P-doped Si₃Ge (P-4m2, 0.521% of Si sites substituted, 1.9×10²⁰ cm⁻³) (ordered alloy, neutral dopants in periodic images, 4 Si neighbours, cell of undoped host at r2SCAN, -42m, no SOC) was studied in TASK on r²SCAN geometries (remark: the same calculation in HSE06 missed its lab check; another form is close in energy, and other methods may prefer it; the sampled k-points may miss some valleys), where its m*_opt (undoped host + jellium, same electron concentration) equals 0.445 m0 and its Drude plasma frequency of the pristine host with the same electron concentration and a uniform compensating background equals 0.764 eV. Within r2SCAN meta-GGA, Si-doped BAs (F-43m, 3.12% of As sites substituted, 1.1×10²¹ cm⁻³) (periodically doped with neutral impurities, r2SCAN cell parameters from before doping, excluding SOC) (remark: the same calculation in HSE06 missed its lab check) is found to have a hole optical mass from rigid-band filling of the pure host to the same carrier concentration of 0.347 m0 and a bare plasma energy for the same number of holes in the rigid bands of the undoped host of 2.13 eV.